Computed values

Bi3MgZn2O8 (P-1) by DFT (r2SCAN) => net spin moment (with spin-orbit coupling) 0.65 μB per formula unit